- 1 ML Ge/Si(001)-2×1, otherwise clean, band of the twist of SiH2 bonded to two Ge (one mode per cell) at the reacting site before the step SiH2* → SiH* + H* (bridging neighbouring atoms of two dimers in one row (Ge and Ge)), cell area 2.4 nm²: DFT (PBEsol) vibrational frequency in the harmonic approximation 534 1/cm
- Si0.5Ge0.5(100) in which the dimer Si carries OH and the dimer Ge carries H, alternating sides along the row, gain peak (mostly the Ge-H stretch of GeH bonded to Ge and two Si) in the infrared difference spectrum (after less before, reacting groups only, field normal to the surface, 20 cm-1 line width) of the step O-H* + Hf(NMe2)4 → O-Hf(NMe2)3* + HNMe2, cell area 1.2 nm²: r2SCAN+rVV10 (remark: one random arrangement of the alloy; the product may have lower forms) vibrational frequency in the harmonic approximation 2015 1/cm
- the N-terminated rock-salt TaN(111) / Al-terminated θ-CuAl2(110) junction, listed from the bottom up, matched at 7:3 surface cells, strained by up to 1.6%, each crystal's close-packed rows turned from the last one's by 17°: DFT (r2SCAN) (remark: an idealized interface; a layer is distorted or partly rebuilt) minimum interatomic distance d_min(N–Cu) from the lower TaN slab to the upper CuAl2 slab 2.71 Å, minimum interatomic distance d_min(Ta–Cu) from the lower TaN slab to the upper CuAl2 slab 2.68 Å
- the reaction SiH3N(CH3)2* → SiH2N(CH3)2* + H* on Si-terminated TaSi2(10-12) precovered with 17.7 Ta per nm², 1.53 nm² cell: RPBE//rev-vdW-DF2 (remark: an adsorbed state may be short-lived; it may split as it lands; the layer has a lower arrangement that the search missed) barrier height from the adsorbed reactant to the transition state 0.29 eV
- reaction CH3CH(CH3)OH* → CH3C(CH3)OH* + H* on Ru(0001) precovered with 1.3 hfac per nm², 1.59 nm² cell, hfac: hexafluoroacetylacetonate: harmonic transition-state theory on r2SCAN+rVV10//rev-vdW-DF2 (remark: the same calculation in rev-vdW-DF2 missed its lab check on clean surfaces' barriers; any barrier to entering the layer is left out; may be too fast, as any rise to the separated fragments isn't counted) base-10 logarithm of the reaction probability per incident gas molecule at 300 °C, if not blocked by the layer 0.0
- formation of AlI2* and I* from AlI3* on the Al/Co-terminated CoAl(110) slab with CH2CHCH2 preadsorbed at a surface density of 3.3 nm⁻², surface cell area 0.91 nm²: harmonic transition-state theory on RPBE//rev-vdW-DF2 (remark: the barrier may be too high, as the path starts above the reactants' lowest state; the saddle has no imaginary mode on a rigid slab; may be too fast, as any rise to the separated fragments isn't counted) base-10 logarithm of the reaction probability per incident gas molecule at 300 °C, if not blocked by the layer -20.8
- MgZn3Se4 in P-43m, No. 215, Ag_Zn, alloy with an ordered atomic arrangement: DD-RSH-CAM (remark: this method missed its lab check on levels) PL FWHM (300 K, electron capture, initial charge 0) 0.28 eV
- reaction RhCp(CO)* → Rh(CO)* + (Cp)* on Rh(100): optB88-vdW//rev-vdW-DF2 (remark: the same calculation in rev-vdW-DF2 missed its lab check; a ligand is bound by another atom than usual; an adsorbate's ring lies on the surface, and has nearly left its metal) barrier height from the adsorbed reactant to the transition state 0.53 eV
- clean (111) surface of aluminum, intact adsorbed AlMe2(OiPr), coverage = 0.91/nm2: r2SCAN on r2SCAN+rVV10 geometries work function after adsorption 3.73 eV
- a free-standing (110) film of 4 cation layers cut from rutile (P42/mnm) SnO2, 2×1 cell, with 1 × (O replaced by 2 F) on each face per 43 Å² cell: r2SCAN+rVV10 (remark: not checked against measurements) Δd_1,2/d_bulk (cation layers counted from the surface, average of both surfaces) 0.5 %, Δd_2,3/d_bulk (cation layers counted from the surface, average of both surfaces) 0.0 %
- one adsorbed Ni atom on a (110)-oriented W substrate compressed by 1.5% along both in-plane directions: r2SCAN+rVV10 (remark: not checked against measurements) ΔE_hop, easy direction 0.505 eV
- ZrSiO4 in I41/amd, P on Si's site next to a vacancy of Si, charge -3: DFT (r2SCAN) (remark: such values missed their lab check) initial-state O 1s core-level binding-energy shift relative to the perfect crystal (single atom 4.2 Å from the defect center, lower value of the 2 inequivalent sites at that distance) -0.90 eV, O 1s BE shift vs. defect-free bulk in the initial-state approximation (single atom 4.2 Å from the defect centre, higher-valued of 2 environments at this distance) -0.54 eV, O 1s binding energy shift relative to defect-free bulk in the initial-state approximation (single atom 4.3 Å from the defect centre) -0.50 eV
- hydroxylated monoclinic HfO2(-111), with 2.3 terminal OH and 2.3 bridging OH per nm², then modified (OH replaced by Br: 3.1 per nm²), recoil ejection of HfBr from the surface, kick along the outward normal to the group HfBr as a whole with ligands that it shared with its neighbours, which has 5 Hf-O, 1 Hf-Br and 1 Br-Hf bonds to the surface and whose Hf lies 2.05 Å below the highest atom, 1.31 nm² cell at 0 K, one trajectory after a recoil of 23.82 eV, the departing fragment being the kicked atoms with any ligands that hung on them, less any that have broken away: r2SCAN molecular dynamics backward pull on the departing fragment at 127.3 fs 6.89 eV/Å, backward pull on the departing fragment at 182.8 fs -0.84 eV/Å, backward pull on the departing fragment at 238.3 fs 0.47 eV/Å, backward pull on the departing fragment at 284.8 fs 5.69 eV/Å
- hydroxylated monoclinic ZrO2(-111), with 4.5 bridging OH per nm², C atom (bonded to 2 H, C and Si) of intact adsorbed Si(nPr)Cl3, coverage 0.75 per nm²: r2SCAN+rVV10 (remark: partly dissociated, with a bond stretched by over 18%; at best metastable, as a reacted form is lower; a bond of the surface opens) distance from C to its nearest bonded H neighbour 1.09 Å, length of the longest carbon–hydrogen bond 1.10 Å, interatomic distance between bonded C atoms 1.52 Å, carbon–silicon bond length 1.91 Å, height z (z = 0 at the top heavy atom of the adsorbate-free surface) 3.0 Å
- gaseous GeH(NH2)2, name: diamidohydridogermanium: G0W0@ωB97X-D3(BJ)//ωB97X-D3(BJ) (remark: not checked against measurements) ionization energy of occupied level 1, counted from the highest, degenerate levels grouped 7.6 eV, ionization energy of occupied level 2, counted from the highest, degenerate levels grouped 9.6 eV, ionization energy of occupied level 3, counted from the highest, degenerate levels grouped 10.3 eV, ionization energy of occupied level 4, counted from the highest, degenerate levels grouped 10.6 eV, ionization energy of occupied level 5, counted from the highest, degenerate levels grouped 11.4 eV, ionization energy of occupied level 6, counted from the highest, degenerate levels grouped 12.2 eV
- amorphous phase of MgSiO3, reaction Mg-O + HCl → Mg-Cl + H-O of one molecule with one Mg-O bond, site-averaged over 3 representative bonds: r2SCAN+rVV10 (remark: this method missed its lab check on reaction energies; a learned potential made the glass; the search is unsure in glasses with a metal; many such bonds gave no path; includes a settling of the glass itself; at some sites it includes a lasting rearrangement of the glass; at some sites it includes a settling of the glass itself) Δ_rE relative to the infinitely separated molecule and glass, negative if exoergic 0.21 eV
- single W-for-Si substitution in the surface plane of Ti5Si3(0001) with mixed Si/Ti termination: BEEF-vdW on rescaled rev-vdW-DF2 geometries (remark: the same calculation in rev-vdW-DF2 missed its lab check on pure metals; reference state: run without spin, though it may be magnetic) energy change on moving the impurity to this site from an equivalent site 5.1 Å below the surface -0.15 eV
- volume diffusion of tantalum in molybdenum: DFT (PBEsol) (remark: the same calculation in r2SCAN missed its lab check) activation energy for migration of the Ta–vacancy pair on Mo sites 1.32 eV
- amorphous 1:3:6 indium-gallium-zinc oxide, Zn atom (bonded to 4 O; to 5 O without the defect; 2.14 Å from the defect) at an O vacancy (charge +2; the missing O was bonded to 1 Ga and 3 Zn; nearest metals Ga at 2.0 Å, Zn at 2.1 Å, Zn at 2.7 Å, Zn at 2.8 Å and Ga at 3.4 Å): HSE06 on r2SCAN geometries (remark: such values missed their lab check; a learned potential made the glass; the sign means little, as η is near 1) QCC C_Q for Zn-67 -37.5 MHz
- rutile GeO2 in P42/mnm, Zn on Ge's site, charge 0, spin 1, about Cs symmetry, nucleus: O with 2 Ge at 1.83 Å and 1 Zn at 1.98 Å, 2.81 Å from the atom with the most spin, mean of 2 alike: hybrid DFT (HSE06) atomic p spin population ρ_p (PAW sphere) 0.062 electrons
- interstitial O in a stack with an a-Al2O3 dielectric and Ru(0001) top and bottom electrodes, 3.6 Å from the electrode's outer plane at interface 1, in the amorphous Al2O3, 10.5×10¹³ per cm²: LAK (remark: one site in one model; the defect moves or rebonds away from this site) Bader electron transfer from the defect to the electrode -1.06, net Bader charge of the O atom -1.74 e
- a-SiO2 (4.1 OH/nm²), C atom (in C8H20HfO4; bonded to 2 H, O and C; C-O 1.45 Å, C-C 1.51 Å) of reacted Hf(OEt)4 (split into C6H15HfO3 (on O) and C2H5O (on Si)), coverage = 0.34/nm2: HSE06 ΔSCF on r2SCAN+rVV10 geometries (remark: not checked against measurements; one small patch, and a learned potential made the glass; the surface is metastable, as it has a lower form; other products may be lower) core-level C 1s binding-energy shift (relative to C bonded to 2 H, O and C in gaseous Hf(OEt)4) 0.38 eV
- bare hexagonal La2O3(0001), C atom (in CHO2; bonded to H and 2 O) of reacted HCOOH (split into CHO2 (on La) and H (on O)), coverage 0.83 per nm²: r2SCAN on r2SCAN+rVV10 geometries (remark: other products may be lower) ground-state QTAIM charge of C 1.68 e
- Si2Cl6 on the Si-terminated CoSi2(111) surface bearing 3.4 acetylacetonate ligands per nm², 1.49 nm² cell, acac: acetylacetonate: RPBE//rev-vdW-DF2 (remark: the same calculation in rev-vdW-DF2 missed its lab check on clean surfaces; the surface itself rearranges; the layer rearranges into a lower form than its reference; the layer has a lower arrangement that the search missed; the clean surface's cell may differ in width) ΔE_ads relative to the clean surface (positive = weaker adsorption) -0.11 eV
- amorphous 5:1:6 indium-gallium-zinc oxide, Zn atom (bonded to 4 O at 1.96 to 2.05 Å), undefected host, quenched structure no. 7: r2SCAN with semicore states (remark: such values missed their lab check; a learned potential made the glass) QCC C_Q for Zn-67 24.1 MHz
- β-Si3N4(0001) (NH2: 6.0 nm⁻², NH: 6.0 nm⁻²), band of the C-H stretch of CH bonded to two C and Ru (the lower in wavenumber of 2 such; 2 modes per cell) at the reacting site after the step Ru(chd)(CO)3 → Ru(chd)(CO)2* + CO (chd = 1,3-cyclohexadiene), cell area 1.5 nm²: r2SCAN+rVV10 (remark: such values missed their lab check in r2SCAN+rVV10; the product may have lower forms) intensity-weighted centroid of the harmonic frequencies 3106 1/cm, anharmonic frequency (Morse estimate) 2975 1/cm, harmonic vibrational frequency upon H-to-D isotopic substitution 2288 1/cm
- amorphous In-Zn oxide (In:Zn = 5:1), O atom (bonded to 3 In; 1.64 Å from the defect) at interstitial H (charge -1; as a hydroxyl; nearest metals In at 2.6 Å, In at 2.8 Å, In at 2.8 Å, In at 2.8 Å and In at 2.8 Å): HSE06 on r2SCAN geometries (remark: such values missed their lab check; a learned potential made the glass; it may ionize in a larger cell; metals trap two of the electrons, and in HSE06 such forms are almost never as stable as charge +1; includes a lasting rearrangement of the glass) oxygen-17 quadrupolar coupling C_Q 3.79 MHz
- a Ge dangling bond (backed by two Ge and one Si) with B in place of the Ge near the interface of SiO2 on relaxed Si0.25Ge0.75(001), 0.5 Å into the Si0.25Ge0.75 from interface 2: hybrid DFT (HSE06) (remark: one site in one model; this method missed its lab check) ε(0/-1) − E_VBM, Si0.25Ge0.75 0.49 eV
- Ta-O bond breaking by H3PO4(aq) in Ta2O5 modeled as a TaO(OH)2-OTaO(OH)2 cluster, 6 additional explicit water molecules, 1 M etchant, pathway in which the metal first binds the incoming group: PBE0-D3(BJ)/SMD//B3LYP-D4 (remark: this method missed its lab check; includes the metal's uptake of water; the metal may hold too few waters; forms with a further bridge, which can be much lower, were left out) Gibbs free energy of the reactant complex relative to the separated reactants at 25 °C -94.4 kJ mol⁻¹, ΔG_TS1 relative to the sum of the isolated reactants (Ta–O bond making, T = 25 °C) -50.9 kJ mol⁻¹, G(first intermediate) − G(separated reactants) at 25 °C (intermediate with the bond intact and a new non-water group on the metal) -117.3 kJ mol⁻¹, ΔG(separated reactants → Int2) at 25 °C, with the bond still intact and a new ligand other than water on the metal -83.3 kJ mol⁻¹, ΔG of INT3 vs. separated reactants (bond intact, new ligand other than H2O on the metal, 25 °C) -60.8 kJ mol⁻¹, ΔG‡ of TS4 (Ta–O bond scission) measured from the separated reactants at 25 °C -50.0 kJ mol⁻¹
- amorphous 2:3:1 indium-gallium-zinc oxide, O atom (bonded to 1 In and 2 Ga; to 3 Ga without the defect; 2.75 Å from the defect) at an O vacancy holding one H (charge +1; as H on metal; the missing O was bonded to 1 In and 2 Ga; nearest metals Ga at 1.8 Å, In at 1.9 Å, Ga at 2.8 Å, Ga at 3.3 Å and Ga at 3.4 Å): DFT (r2SCAN) (remark: not checked against measurements; a learned potential made the glass; without the cell's charged background, about 0.2 eV higher per unit of positive charge; with the core hole its sign may differ) O 1s XPS binding energy shift (initial-state approximation) referenced to the mean of all O sites in the defect-free film 0.49 eV, initial-state contribution to the O 1s binding energy shift, referenced to the same atom with no defect present -0.06 eV
- zinc blende aluminium arsenide in F-43m, No. 216, Cr_Al, energetically preferred configuration in each charge state: DD-r2SCAN (remark: not checked against measurements) charge-state transition level (+1/0) referenced to the VBM 0.49 eV, rate of change with pressure of E_T − E_V for the (+1/0) level 8 meV/GPa, pressure coefficient of E_C − ε(+1/0) -26 meV/GPa
- clean (100) surface of copper, Co atom (in C6H5CoO; bonded to 6 C, and to 4 Cu of the surface) of the adsorbed product of the step CoCp(CO)2 → Co(C5H5)(CO)* + CO*, coverage = 0.99/nm2: r2SCAN on r2SCAN+rVV10 geometries (remark: the product may have lower forms) ground-state QTAIM charge of Co 0.39 e, final-state partial charge on Co from Bader analysis, including the charge of the core hole 0.29 e, core-hole-induced increase in the adsorbate's Bader electron count (overestimates CT) 0.96